Simulation summary

[rev-vdW-DF2//r2SCAN+rVV10] OH-terminated amorphous HfO2 (6.7 OH nm⁻²), reaction C3H7O* + H2O → iPrOH + OH* at a full inhibitor layer of isopropanol (bound by iPrOH + OH* → C3H7O* + H2O; 5.0 per nm²), simulation cell cross-section 1.19 nm² (remark: r2SCAN+rVV10 missed its lab check on layers' densities and losses; an unconfirmed saddle; one patch of a glass that a learned potential made; the top comes before the co-reactant splits): activation barrier from the adsorbed state = 0.85 eV, ETS − E(separated reactants) = 0.10 eV